* PtPdBr₈ [Imm2, orthorhombic]: PW91 (remark: doubtful: it includes the strain energy of another functional's geometry) E_form -0.26 eV per atom
* Ba₂HfZrP₄ [P4mm, tetragonal]: DFT (PBEsol) E_form -1.11 eV per atom
* K₅AgTe₃ [P-62m, hexagonal]: r2SCAN+rVV10 E_form -0.92 eV per atom
* DyEu₄Cd₂₄ [I-43m, cubic]: PBE+U E_form -0.20 eV per atom
* Al₂Pb [Fm-3m, cubic]: DFT (r2SCAN) E_form 0.53 eV per atom
* In₂Ga₂P₂SbAs [Pmm2, orthorhombic]: PBE+D3(BJ) (remark: doubtful: it includes the strain energy of another functional's geometry) E_form -0.18 eV per atom
* polar orthorhombic zirconium oxide: DFT (PBE) E_form -3.43 eV per atom [measured: ZrO2 (baddeleyite, P21/c): formation enthalpy -1100.6 kJ/mol]
* indium(III) nitride (InN): DFT (PBEsol) E_form -0.02 eV per atom [measured: formation enthalpy -4.8 kcal/mol (298 K)]